Calculated properties

Within r²SCAN, with independent particles, Fe$_{8}$Co (space group I4/mmm) is found to have a film k at 193 nm of 1.61 and an index of refraction of the film at 193 nm of 0.81.

Within r²SCAN, with independent particles, CdBiAs (space group P1) is found to have a film k at 193 nm of 1.95 and an index of refraction of the film at 193 nm of 0.83.

Within r²SCAN, with independent particles, Y$_{16}$Mg$_{3}$Ni$_{4}$Al (space group R3m) is found to have a film k at 193 nm of 1.75, an index of refraction of the film at 193 nm of 0.94 and a thickness needed to block 193 nm light to OD 3 of 65 nm.

Within r²SCAN+rVV10, with independent particles, Sc$_{4}$RhTe (space group Pnma) is found to have a film k at 193 nm of 2.12 and an index of refraction of the film at 193 nm of 1.41.

Within r²SCAN with the gap of HSE06, with independent particles, LiScGe$_{2}$O$_{6}$ (space group Pbca) is found to have a film k at 193 nm of 0.14 and an index of refraction of the film at 193 nm of 2.26.